First-principles data

According to PBEsol, Ge$_2$SSe$_3$ (space group C2, no. 5) (+2.4% biaxial strain in the (001) plane) has a volume of 26.6 Å^3/atom.
According to PET-OMat-S (machine-learned potential), SiWO5 (space group I4mm) (at 3 GPa) has a volume of 15.0 Å^3/atom.